DFT results

Crystal	Case	Method	Remark	Em for migration 10 Å away from the lowest-energy site [eV]
single Rh impurity atom in H-free SiOC glass with 9% C	0 charge state, average over supercells	HSE06 on r2SCAN geometries	not checked against measurements; the glass is a bond-switching model	2.06
Co atom dissolved interstitially in amorphous MgAl2O4	+1 charge state, average over supercells	HSE06 on r2SCAN geometries	not checked against measurements; a learned potential made the glass	1.72
an extra Y atom in amorphous LaAlO3	charge +3, mean over cells	r2SCAN meta-GGA	not checked against measurements; a learned potential made the glass	3.62
W atom dissolved interstitially in amorphous Si4O5N2	0 charge state, average over supercells	DD-PBE0 on r2SCAN geometries	not checked against measurements; a learned potential made the glass; an electronic state is unsure	4.37
Mo atom dissolved interstitially in amorphous Zr2Al2O7	+3 charge state, average over supercells	r2SCAN+rVV10 on r2SCAN geometries	not checked against measurements; a learned potential made the glass; a lower path may be missing	4.93
Ir atom dissolved interstitially in amorphous GeSe	0 charge state, average over supercells	r2SCAN+rVV10 on r2SCAN geometries	not checked against measurements; a learned potential made the glass; charge or spin leaves the guest in some cells; a saddle is unconfirmed; a lower path may be missing	2.70
interstitial Co in Si-rich a-SiN:H (13 at.% H)	0 charge state, average over supercells	PBEsol on r2SCAN geometries	not checked against measurements; the glass is a bond-switching model; charge or spin leaves the guest in some cells; an electronic state is unsure; a lower path may be missing	2.68
extra Ag atom in organosilicate glass (SiCOH) with one methyl group to each Si	+1 charge state, average over supercells	PBEsol on r2SCAN geometries	not checked against measurements; the glass is a bond-switching model; a lower path may be missing	0.66
an extra Rh atom in hydrogenated amorphous silicon carbonitride (SiCN:H) with 21% H	charge +1, mean over cells	PBEsol on r2SCAN geometries	not checked against measurements; the glass is a bond-switching model; the guest binds to a flaw of the glass in some cells; may be too low, as a lower state was found	3.45
an extra Rh atom in amorphous Ta2O5	charge +2, mean over cells	PBEsol on r2SCAN geometries	not checked against measurements; a learned potential made the glass	1.86
extra Co atom in amorphous SiO2 with one OH group per six Si	0 charge state, average over supercells	DD-PBE0 on r2SCAN geometries	not checked against measurements; the glass is a bond-switching model; a saddle is unconfirmed; a lower path may be missing	2.38
an extra Ga atom in amorphous Y2O3	charge +3, mean over cells	DD-PBE0 on r2SCAN geometries	not checked against measurements; a learned potential made the glass	4.38
an extra Ir atom in organosilicate glass (SiCOH) with CH2 as a quarter of its bridges	charge +1, mean over cells	r2SCAN+rVV10 on r2SCAN geometries	not checked against measurements; the glass is a bond-switching model; a saddle is unconfirmed; a lower path may be missing	4.04
Ni atom dissolved interstitially in amorphous La2O3	+2 charge state, average over supercells	DD-PBE0 on r2SCAN geometries	not checked against measurements; a learned potential made the glass; an electronic state is unsure; may be too low, as a lower state was found	2.87
Sn dissolved interstitially in a-Si:H with 10% H	0 charge state, average over supercells	r2SCAN meta-GGA	not checked against measurements; a learned potential made the glass; a saddle is unconfirmed; a lower path may be missing; the glass settles at the lowest site, which raises the barrier	2.77
Co atom dissolved interstitially in amorphous Zr2Al2O7	0 charge state, average over supercells	HSE06 on r2SCAN geometries	not checked against measurements; a learned potential made the glass; charge or spin leaves the guest in some cells; a lower path may be missing	1.89